First-principles data

Calculations on MgScGa(001) surface (space group Pnma) (film 12.4 angstroms in thickness) with BEEF-vdW yield a vacuum work function of 4.1 eV.